compound; symmetry; method; remark; excess enthalpy over a mechanical mixture of Fm-3m BaPo and Fm-3m SrPo [meV/atom]
BaSrPo2; P4/mmm; WC; doubtful: it includes the strain energy of another functional's geometry; 18.13